{"compound": "trigonal YOF", "system": "Bi dopant on an Y site (Bi_Y)", "method": "DFT-HSE06", "remark": "a charge may not be stable", "PL band width W(300 K) for electron capture by the +1 state [eV]": 0.71}
{"compound": "(NH2 + H)/GaN(10-10) at full coverage (one NH2 atop each surface Ga, one H atop each surface N)", "system": "band of the bend of NH bonded to three Ga (the higher in wavenumber of 2 such; one mode per cell) at the reacting site before the step N-H* + SiMe3(NMe2) → N-SiMe3* + HNMe2, 1.0 nm² per periodic cell", "method": "r2SCAN+rVV10", "harm. freq. [1/cm]": 1036, "harmonic vibrational frequency upon H-to-D isotopic substitution [1/cm]": 773}